First-principles data

Formula  Space group  Functional  Result
monoclinic AuCu2Cs2Br6  C2/m, No. 12  r²SCAN+rVV10  interband contribution to ε_2 at 0.5 eV 1.5; interband contribution to ε_2 at 0.75 eV 4.3; interband contribution to ε_2 at 1 eV 2.5; interband contribution to ε_2 at 1.25 eV 1.2; interband contribution to ε_2 at 1.5 eV 1.3; interband contribution to ε_2 at 2 eV 1.7
monoclinic Al3ZnZr3  C2/m, No. 12  r2SCAN  interband contribution to ε_2 at 0.5 eV 35; interband contribution to ε_2 at 0.75 eV 28; interband contribution to ε_2 at 1 eV 23; interband contribution to ε_2 at 1.25 eV 19; interband contribution to ε_2 at 1.5 eV 17; interband contribution to ε_2 at 2 eV 16
orthorhombic GaPd8Te2  Immm, No. 71  r2SCAN  interband contribution to ε_2 at 0.5 eV 80; interband contribution to ε_2 at 0.75 eV 42; interband contribution to ε_2 at 1 eV 35; interband contribution to ε_2 at 1.25 eV 30; interband contribution to ε_2 at 1.5 eV 24; interband contribution to ε_2 at 2 eV 22
tetragonal CuZr4Ge  I422, No. 97  r2SCAN  interband contribution to ε_2 at 0.5 eV 79; interband contribution to ε_2 at 0.75 eV 51; interband contribution to ε_2 at 1 eV 39; interband contribution to ε_2 at 1.25 eV 30; interband contribution to ε_2 at 1.5 eV 24; interband contribution to ε_2 at 2 eV 16
NiIrCu2  P4mm  r2SCAN  interband contribution to ε_2 at 0.5 eV 86; interband contribution to ε_2 at 0.75 eV 89; interband contribution to ε_2 at 1 eV 68; interband contribution to ε_2 at 1.25 eV 56; interband contribution to ε_2 at 1.5 eV 41; interband contribution to ε_2 at 2 eV 23
Ca3Pd4Sb4  Immm  r2SCAN  interband contribution to ε_2 at 3 eV 12; interband contribution to ε_2 at 5 eV 5.9
rhombohedral GaZn8Ca3  R3m, No. 160  r2SCAN  interband contribution to ε_2 at 3 eV 5.5; interband contribution to ε_2 at 5 eV 3.7
orthorhombic FeNbP  Pnma, No. 62  r2SCAN  interband contribution to ε_2 at 3 eV 19; interband contribution to ε_2 at 5 eV 11